Computed values

Si<sub>27</sub>C<sub>18</sub>O<sub>45</sub>H<sub>54</sub> supercell representing low-k OSG (SiCOH) with 2 terminal methyls per 3 Si, reaction Si-O + CH3OH → Si-OCH3 + H-O of one molecule with one Si-O bond, for one representative 1.62 Å Si–O bond, attacked Si coordinated by 4 O, leaving O by 2 Si, Si–O–Si angle 139° | r²SCAN+rVV10 (remark: the glass is a bond-switching model) | ZPE(pre-reaction complex) − ZPE(free molecule) − ZPE(empty glass): 0.06 eV | zero-point energy (ZPE) contribution to the transition state energy, referenced to the isolated molecule and the empty glass: -0.04 eV | ZPVE contribution to the reaction energy ΔE<sub>r</sub> (w.r.t. the gas-phase reactant and guest-free glass): 0.07 eV